## the gas-phase dissociative ionization e⁻ + YCl3 → YCl2⁺ + Cl + 2 e⁻
r²SCAN-D4//ωB97X-D3(BJ) results
remark: not checked against measurements
minimum energy thermochemically required for the reaction at 0 K: 11.84 eV

## gaseous Cu(N2), name: (dinitrogen)copper
ωB97X-D3(BJ) results
r(Cu-N) (center to ligand): 3.325 Å

## N at the Σ5(001) twist GB in fcc Cu, interstitial dopant, areal concentration 3.13×10¹⁸ m⁻²
r²SCAN + Landauer transport results
remark: this method missed its lab check on pure metals' clean boundaries; may not be converged
additional specific resistance due to the solute: 0.449 fΩ m²
specific resistance (resistance × area): 0.607 fΩ m²
mean probability of electron backscattering at the interface: 40.2 %
Landauer conductance divided by cross-sectional area: 0.6617 ×10¹⁵ S/m²

## amorphous-Al₂O₃/bixbyite-In₂O₃(001) stack, Al atom (bonded to 6 O at 1.83 to 2.16 Å; 4.4 Å into the amorphous Al2O3 from the interface) in a stack
hybrid DFT (HSE06) results
remark: one small model of the interface
ground-state intrinsic atomic orbital (IAO) charge on the aluminum atom: 1.32 e

## (In, Nb) co-doped monoclinic HfO₂ (P21/c) with 3.12% In and 3.12% Nb on the cation sites, fully relaxed, single Hf₃₀InNbO₆₄ SQS
r²SCAN+rVV10 results
tr(ε^S)/3 (static, relative): 17.7
lowest principal low-frequency permittivity at constant strain, electronic plus ionic: 14.5
second-largest principal static permittivity at constant strain: 18.5
maximum principal value of the clamped static dielectric tensor (constant strain): 20.2

## NO* on Co/Si-terminated CoSi(100), surface cell area 1.17 nm²
RPBE//rev-vdW-DF2 results
remark: not checked against measurements
E_ads per adsorbate at 0.9 nm⁻² (average, negative = bound): -2.09 eV
E_ads per adsorbate at 3.4 nm⁻² (average, negative = bound): -2.06 eV
E_ads per adsorbate at 5.1 nm⁻² (average, negative = bound): -2.00 eV
E_ads per adsorbate at 6.8 nm⁻² (average, negative = bound): -1.62 eV
E_ads per adsorbate at 8.5 nm⁻² (average, negative = bound): -1.33 eV
E_ads per adsorbate at 13.7 nm⁻² (average, negative = bound): -0.69 eV

## Pca2₁ HfO₂, (011) film at +3% in-plane biaxial strain, single-domain switching, cross-plane oxygen motion through Pbcm
DFT (r2SCAN) results
remark: the same calculation in r2SCAN+rVV10 missed its lab check; real films switch at far lower fields
intrinsic switching field from the maximum slope of the energy path, forward: 16.5 MV/cm
intrinsic Ec from the steepest slope of the path (backward): 16.5 MV/cm

## Ti/Mo(110) (bcc) with one Ti adatom per cell, slab supercell with a 112 Å² surface area per side
r²SCAN + Boltzmann transport results
remark: this method missed its lab check
diffusivity of surface scattering, 1 - p (0 if perfectly specular): 0.434
surface-scattering contribution to the resistivity–thickness product per surface, thick-film limit, averaged over current directions: 4.58 μΩ cm nm
surface-scattering contribution to the resistivity–thickness product per surface, thick-film limit, current along [001]: 5.26 μΩ cm nm
surface-scattering contribution to the resistivity–thickness product per surface, thick-film limit, current along [11̄0]: 3.89 μΩ cm nm
defect cross-section for diffuse scattering: 36.9 Å²
surface-defect resistivity increase times thickness, referred to the clean surface, per 1 nm⁻² of defects: 3.88 μΩ cm nm

## rhombohedral BaTiO₃, Cu-on-Ti substitution (Cu_Ti)
hybrid DFT (HSE06) results
remark: a further charge may be stable; this method missed its lab check
maximum stable charge state, q_max: 0.00 e
lowest stable charge state: -3 e

## In₂O₃ in the amorphous phase, O atom (bonded to 3 In at 2.06 to 2.11 Å), defect-free, melt-quenched sample 4
LAK on r²SCAN geometries results
remark: such values missed their lab check; a learned potential made the glass
nuclear quadrupole coupling constant C_Q of ¹⁷O: 5.75 MHz

## clean (100)-oriented TiN surface, reaction Hacac → C5H7O2* + H* (by C-H scission, with the H going to the surface's N; Hacac = acetylacetone (enol)), 1.16 nm² supercell
r²SCAN+rVV10 results
final-state (FS) bond length of the new H–N bond: 1.02 Å

## wurtzite GaN with Ca on 8.33% of the cation sites and Hf on 8.33% of the cation sites, (0001) film at 0% biaxial strain, one quasi-random Ga40Ca4Hf4N48 cell, single domain
DFT (LDA) results
remark: not checked against measurements
piezoelectric tensor component e33: 1.17 C/m²
piezoelectric tensor component e31: -0.50 C/m²
piezoelectric tensor component e15: -0.34 C/m²
e31,f: -0.94 C/m²

## isolated neutral Li–Zr atom pair, lowest potential curve found, separated-atom asymptote set to zero
scalar-relativistic LDA results
remark: not checked against measurements
interatomic potential energy U(r) at r = 1.4 Å: 4.503 eV
interatomic potential energy U(r) at r = 1.5 Å: 2.853 eV
interatomic potential energy U(r) at r = 1.6 Å: 1.817 eV
interatomic potential energy U(r) at r = 1.8 Å: 0.656 eV
interatomic potential energy U(r) at r = 2 Å: -0.367 eV
interatomic potential energy U(r) at r = 2.2 Å: -0.950 eV

## the gas-phase ion-pair formation e⁻ + TaCl2(NH2) → TaCl(NH2)⁺ + Cl⁻ + e⁻
r²SCAN-D4//ωB97X-D3(BJ) results
remark: not checked against measurements; a ground state's spin is unsure
minimum energy thermochemically required for the reaction at 0 K: 8.49 eV

## LiNbO3-type LiTaO₃, H at an interstitial site (Hᵢ), μi = μi(pure element) for every species
r²SCAN with HSE06 band edges results
remark: a lower state may be missing; not checked against measurements
E_form (EF at midgap): -0.53 eV
favored charge state for the Fermi level at the gap center: 1 e

## bare non-crystalline Al₂O₃, surface Al atom (bonded to 5 O; 0.9 Å below the surface's top heavy atom)
HSE06 ΔSCF on r²SCAN+rVV10 geometries results
remark: one small patch, and a learned potential made the glass; its calibration, in a metal, may not carry over
Al 2p3/2 core ionization energy (vacuum-level reference, calibrated using one measured peak): 79.75 eV

## wurtzite GaN with 25% La on the cation sublattice, zero stress, one Ga₃₆La₁₂N₄₈ SQS supercell, coherent switching path through the planar layered-hexagonal structure
r²SCAN+rVV10 results
mean distance moved by the anions relative to the cations: 1.277 Å
mean effective charge of an anion over its switching displacement: -2.97 e

## isolated neutral Ti–Cs atom pair, head-on approach along the lowest potential curve found, at the stated c.m. energy
scalar-relativistic ωB97M-V results
remark: not checked against measurements
apsis of the collision at 1000 eV: 0.615 Å
apsis of the collision at 3000 eV: 0.432 Å

## gaseous SeMe(NCO), name: (isocyanato)(methyl)selenium
binary-encounter-Bethe (BEB) theory on Hartree-Fock orbitals with an ωB97M-V threshold results
remark: not checked against measurements
σ_max (total electron-impact ionization): 10.7 Å²
energy of the electron-impact ionisation cross-section maximum: 78 eV

## Hf₀.₅Zr₀.₅O₂:Y,Gd (antipolar Pbca, Y = 6.25% of cations, Gd = 6.25% of cations, compensating V_O = 3.12% of O sites), fully relaxed, single Hf₁₄Zr₁₄Y₂Gd₂O₆₂ SQS
DFT (r2SCAN) results
remark: not checked against measurements
total energy relative to the ferroelectric orthorhombic phase (Pca21): -0.9 meV per formula unit

## La-substituted Al₀.₇₅Sc₀.₂₅N in the layered hexagonal phase, kept flat, with La at 4.17% cation-site occupancy, fully relaxed, single Al₃₄Sc₁₂La₂N₄₈ SQS
HSE06 on r²SCAN+rVV10 geometries results
remark: not checked against measurements
highest occupied level relative to that of the wurtzite phase, aligned at the anions: 0.92 eV
conduction band minimum relative to that of the wurtzite phase, anion-aligned: -0.29 eV

## N_O defect in a-Ga-Zn-O (Ga/Zn = 1/5), O site originally coordinated by Ga (1.82 Å) and three Zn (1.96, 2.02, 2.38 Å), EF at the CBM, referenced to ½N₂ and ½O₂
DD-PBE0 results
remark: a learned potential made the glass; not checked against measurements, and a related check on crystals missed; one site in one model
defect formation energy, q = +1: 6.26 eV
defect formation energy, q = -1: 2.99 eV

## rutile TiO2 in P42/mnm, interstitial H next to interstitial H, charge 0, spin 1, about C1 symmetry, nucleus: H with 1 O at 0.98 Å, part of the defect, 3.69 Å from the atom with the most spin
PBEsol on HSE06 geometries results
isotropic component of the ¹H hyperfine tensor: 0.01 MHz
¹H anisotropic hyperfine constant b (A∥ = a + 2b): 0.36 MHz
site spin magnetisation (Voronoi-cell integration): 0.000 electrons

## Al-doped anatase TiO₂ with 4 Al substituting for Ti and 2 oxygen vacancies per 16 formula units, most stable of the configurations tested, unstressed
DFT (PBEsol) results
remark: the same calculation in r2SCAN+rVV10 missed its lab check; a lower form of the anatase cell exists; these methods wrongly put other TiO2 phases below rutile
energy relative to rutile: -14.6 meV per formula unit

## p(2×2) asymmetric-dimer reconstruction of clean Si(100), N atom (in C8H24N4Ta; bonded to 2 C and Ta; one of 3 alike) of reacted Ta(NMe2)5 (split into C6H18N3Ta (on Si) and 2 × C2H6N (on Si)), adsorbed at a surface density of 0.85 × 10¹⁴ per cm²
r²SCAN ΔSCF on r²SCAN+rVV10 geometries results
remark: its lab check passed, but had no case like this; other products may be lower
BE(N 1s) relative to E_vac of the surface prior to adsorption (single-line experimental calibration): 404.34 eV

## amorphous multicomponent oxide with In, Ga and Zn cations in a mole ratio of 10:1:1, In atom (with a share of the trapped electrons; neighbours O at 2.07, 2.13 and 2.13 Å; H at 2.34 Å; nearest metal In at 2.97 Å; 1.66 Å from the defect) at an O vacancy holding one H (charge -1; as H on metal; the missing O was bonded to 3 In and 1 Zn; nearest metals In at 1.7 Å, In at 2.0 Å, In at 2.3 Å, In at 3.5 Å and In at 3.9 Å)
LAK ΔSCF on r²SCAN geometries results
remark: not checked against measurements; a learned potential made the glass; it may ionize in a larger cell; metals trap two of the electrons, and in HSE06 such forms are almost never as stable as charge +1; without the cell's charged background, about 0.2 eV higher per unit of positive charge
ΔBE(In 3d) relative to the In mean in the defect-free film: -0.32 eV

## diamond (C), Si hopping between interstitial positions, path: the lowest for long-range travel, charge 0
hybrid DFT (HSE06) results
remark: a change of spin could lower the barrier; the same calculation in r2SCAN missed its lab check
ΔVm (> 0 if the migration barrier rises under compression): -1.4 Å³
biaxial strain sensitivity of the activation energy for migration, (001) plane, tension positive, signed minimum over orientations: 23 meV/%
dE_m/dε for in-plane biaxial strain, (001) plane (ε > 0 in tension, max. over orientations): 127 meV/%
smallest signed change in migration barrier per unit tensile strain over all orientations, uniaxial stress along [110]: -266 meV/%
highest change in migration barrier per unit tensile strain over all orientations, uniaxial stress along [110]: 327 meV/%

## cyclic CH₂CH₂CH₂CH₂CH₂ adsorbed on Si-terminated NbSi₂(101̄2)
rev-vdW-DF2 results
remark: this method missed its lab check on binding energies
adsorption Gibbs free energy ΔG_ads(T, p) at T = 200 °C and p = 10 Pa, harmonic approximation: 0.71 eV
adsorption Gibbs free energy ΔG_ads(T, p) at T = 300 °C and p = 10 Pa, harmonic approximation: 0.93 eV
adsorption Gibbs free energy ΔG_ads(T, p) at T = 400 °C and p = 10 Pa, harmonic approximation: 1.16 eV

## zinc-blende AlP, O-on-P substitution (O_P), defect charge +1, O in a relaxed off-site position, scattering by free carriers excluded
HSE06 (partly with r²SCAN force constants) + T-matrix and Boltzmann transport results
remark: the same calculation in r2SCAN missed its lab check on dopants that give free carriers; the defect's scattering is probably a little low
lattice thermal conductivity (LTC) with 1 × 10^17 defects/cm^3 at T = 300 K: 105 W/mK
300 K lattice thermal conductivity at a defect density of 1E18 cm-3: 103 W/mK
κph (T = 300 K, n_def = 1 × 10¹⁹ cm⁻³): 90.8 W/mK
lattice thermal conductivity at 300 K for a defect concentration of 1 × 10²⁰ cm⁻³: 50.2 W/mK
κph (T = 300 K, n_def = 1 × 10²¹ cm⁻³): 18.7 W/mK

## the gas-phase dissociative ionization e⁻ + Sc(NH2)3 → Sc(NH2)2 + NH2⁺ + 2 e⁻
CCSD(T)//ωB97X-D3(BJ) results
remark: not checked against measurements
minimum energy thermochemically required for the reaction at 0 K: 15.57 eV

## TiO₂ in the rutile structure with Zr occupying 5 of the Ti sites in 8 formula units, one quasi-random cell, stress-free, space group Imm2, the ideal rutile cell's axes a ≤ b, single domain at 0 K and fixed strain
DFT (PBEsol) results
remark: the same calculation in r2SCAN+rVV10 missed its lab check; the cell is polar, so this may be a frozen ferroelectric's response; undoped rutile TiO2 comes out much too soft
static relative permittivity εr (lowest principal value): 33.6
intermediate principal component of the diagonalized static dielectric tensor: 59.7
maximum principal static relative permittivity: 61.0

## SiH₄/β-Si₃N₄(101̄0) (clean surface), molecular adsorption, coverage 0.76 nm⁻²
r²SCAN+rVV10 results
remark: at best metastable, as a reacted form is lower in r2SCAN+rVV10
slab deformation energy: 0.22 eV
adsorbate distortion energy: 0.15 eV
adsorbate-surface interaction energy E_int at the adsorbed geometry: -1.01 eV
adsorption energy contribution from nonlocal vdW correlation: -0.17 eV
ΔZPVE upon adsorption: 0.07 eV
highest harmonic wavenumber of the adsorbate: 2309 cm⁻¹